When SrZn2GeSi (I4mm) is calculated with DFT (r2SCAN), the Bader volume averaged over Sr sites is 18.5 Å^3, the Bader volume averaged over Zn sites is 16.5 Å^3, the Bader volume averaged over Ge sites is 24.2 Å^3 and the Bader volume averaged over Si sites is 22.4 Å^3.

When orthorhombic BaEuGa4O8 (Imm2, orthorhombic) is calculated with DFT (r2SCAN), the calculated band-gap energy is 0.0 eV.

When monoclinic NaFeS2 (C2/m, monoclinic) is calculated with r2SCAN + spin-orbit coupling, the MCA constant is 0.052 MJ/m³ and the magnetic anisotropy energy (MAE) is 0.029 meV per magnetic atom.

When orthorhombic La2Ru5B4 (Fmmm, orthorhombic) is calculated with DFT (r2SCAN), the Bader partial charge averaged over La sites is 1.52 e, the Bader partial charge averaged over Ru sites is -0.35 e and the Bader partial charge averaged over B sites is -0.33 e.

When Ra2AcSbO6 (R-3) is calculated with DFT (r2SCAN), the Bader partial charge averaged over Ra sites is 1.62 e, the Bader partial charge averaged over Ac sites is 2.23 e, the Bader partial charge averaged over Sb sites is 3.01 e and the Bader partial charge averaged over O sites is -1.41 e.

We ran DFT (r2SCAN) on tetragonal Mg4HfZn5 (P4/mmm, tetragonal) and found that its L* is 88, its color coordinate a* is 1, its CIE b* is 2 and its chroma in the CIE L*a*b* colour space is 2.

We ran r2SCAN+rVV10 on monoclinic Rb2Cd2Te2Se (C2/m, monoclinic) and found that its ΔH_f is -0.9 eV/atom.

When tetragonal Rb2AgCu2F7 (I4/mmm, tetragonal) is calculated with r2SCAN+U, the per-atom electron population of the occupied F(2p) states is 5.8 and the DOS-weighted average of E − E_VBM over occupied F 2p states is -3.47 eV.

When tetragonal SrMgGa (P4/nmm, tetragonal) is calculated with DFT (r2SCAN), the ε_1 at 633 nm is -5.0 and the imaginary permittivity ε″ at 633 nm is 25.

We ran DFT (r2SCAN) on orthorhombic HfCoIn (Cmcm, orthorhombic) and found that its interband part of Im ε(ω) at a photon energy of 3 eV is 17 and its interband part of Im ε(ω) at a photon energy of 5 eV is 10.

When Sc8FeCo2 (C2/m) is calculated with DFT (r2SCAN), the (ρλ)_max (worst transport axis) is 55.8 ×10⁻¹⁶ Ω m².

When triclinic BiNbF10 (P-1, triclinic) is calculated with r2SCAN+rVV10 shifted to the HSE06 gap, the long-wavelength refractive index is 1.59, the optical permittivity ε_opt is 2.53, the index of refraction n for 589 nm light is 1.61, the Δn (long-wavelength limit) is 0.066, the refractive-index anisotropy at 589 nm is 0.070 and the constringence is 39.

We ran DFT (r2SCAN) on ZrTi2Mn (Immm) and found that its intraband plasma frequency is 3.80 eV, its Fermi-surface rms average of v_F is 3.91 ×10⁵ m/s, its ρ_0λ product is 13.9 ×10⁻¹⁶ Ω m², its ω_p,min is 3.64 eV, its largest intraband plasma frequency is 3.89 eV and its ρλ along the most favorable axis is 13.1 ×10⁻¹⁶ Ω m².

When C30H18N10PtS6 (P-1) is calculated with r2SCAN+rVV10, the nearest-neighbour N–H distance is 1.03 Å, the nearest-neighbour C–H distance is 1.08 Å, the nearest-neighbour C–N distance is 1.17 Å, the minimum C–C interatomic distance is 1.36 Å, the nearest-neighbour C–S distance is 1.66 Å and the nearest-neighbour Pt–S distance is 2.39 Å.

When monoclinic C13H9N3O (Cc, monoclinic) is calculated with r2SCAN+rVV10, the hole mass 28° off [101] is 0.85 m_e, the hole mass 18° off [10−1] is 10 m_e and the b-axis hole mass m_h,b is 49 m_e.

We ran DFT (r2SCAN) on 10M martensite Ni2MnGa (C2/m, monoclinic) and found that its volume is 12 Å^3/atom.

We ran r2SCAN shifted to the HSE06 gap on TlCrO4Br (C2/m) and found that its calculated absorption onset energy minus bandgap is 0.12 eV, its photon energy at which the direct absorption coefficient reaches 10 μm⁻¹ is 3.14 eV, its α_dir(589 nm) is 0.00 per μm and its η_max of an ideal 0.5 μm thick solar cell (direct transitions only) is 8.5 %.

When Cs2PoF6 (P-3m1) is calculated with DFT (r2SCAN), the energy above hull (E_hull) is 0.0 meV per atom, the crystal binding energy relative to isolated atoms is 3.71 eV/atom, the density is 5.26 g/cm³ and the DFT+SOC formation energy is -2.638 eV/atom.

When Cs2U3S8 (C2/m) is calculated with r2SCAN+rVV10, the net spin moment with SOC is 1.86 μB per formula unit.

When Ti2GaC (R-3m) is calculated with DFT (r2SCAN), the interband part of Im ε(ω) at a photon energy of 0.5 eV is 24, the interband part of Im ε(ω) at a photon energy of 0.75 eV is 31, the interband part of Im ε(ω) at a photon energy of 1 eV is 29, the interband part of Im ε(ω) at a photon energy of 1.25 eV is 19, the interband part of Im ε(ω) at a photon energy of 1.5 eV is 20 and the interband part of Im ε(ω) at a photon energy of 2 eV is 23.

We ran r2SCAN+rVV10 on C7H6NNaO3S2 (P212121) and found that its density-of-states mass m_d* for holes is 15 m_e, its N_V (300 K) is 1.5e+21 cm^-3 and its energy separation ΔE to the next valence band is 0.00 eV.

We ran DFT (r2SCAN) on TlS2IO8 (C2/m) and found that its energy separation ΔE to the next valence band is 0.20 eV.

We ran DFT (r2SCAN) on cubic Sr2GdPaO6 (Fm-3m, cubic) and found that its Gd-projected spin moment magnitude from a calculation with spin-orbit coupling is 6.79 Bohr magnetons.

When LaMg11Al (C2/m) is calculated with DFT (r2SCAN), the Bader volume averaged over La sites is 29.7 Å^3, the Bader volume averaged over Mg sites is 14.9 Å^3 and the Bader volume averaged over Al sites is 67.7 Å^3.

We ran DFT (r2SCAN) on La6Ag5Zn (Immm) and found that its ε_1 at 633 nm is -3.6 and its imaginary permittivity ε″ at 633 nm is 13.

When orthorhombic Ca2NiIr2 (Immm, orthorhombic) is calculated with DFT (r2SCAN), the intraband plasma frequency is 5.55 eV, the Fermi-surface rms average of v_F is 7.35 ×10⁵ m/s, the ρ_0λ product is 12.3 ×10⁻¹⁶ Ω m², the ω_p,min is 1.37 eV, the largest intraband plasma frequency is 7.86 eV and the ρλ along the most favorable axis is 6.36 ×10⁻¹⁶ Ω m².

We ran DFT (r2SCAN) on orthorhombic PdPtGa (Pnma, orthorhombic) and found that its ε_1 at 633 nm is -5.5 and its imaginary permittivity ε″ at 633 nm is 23.

We ran DFT (r2SCAN) on rhombohedral K4CoIr3S8 (R-3m, rhombohedral) and found that its Bader volume averaged over K sites is 19.5 Å^3, its Bader volume averaged over Co sites is 10.3 Å^3, its Bader volume averaged over Ir sites is 16.9 Å^3 and its Bader volume averaged over S sites is 21.9 Å^3.

We ran hybrid DFT (HSE06) on triclinic C26H18N4 (P-1, triclinic) and found that its calculated direct gap E_g^dir is 1.13 eV and its calculated band gap with SOC is 1.13 eV.

When monoclinic Co4Al5Si (C2/m, monoclinic) is calculated with DFT (r2SCAN), the bulk elastic modulus is 162 GPa.

We ran DFT (r2SCAN) on tetragonal SrNi2Si2N (I4/mmm, tetragonal) and found that its N_4d(E_F) of Sr in states/(eV·Sr atom) is 0.21, its N_3d(E_F) of Ni in states/(eV·Ni atom) is 0.44, its N_3p(E_F) of Si in states/(eV·Si atom) is 0.26 and its N_2p(E_F) of N in states/(eV·N atom) is 0.11.

When tetragonal EuZn2Ge2 (I4/mmm, tetragonal) is calculated with DFT (r2SCAN), the d(log moment)/d(log volume) is -0.03 and the B is 66.6 GPa.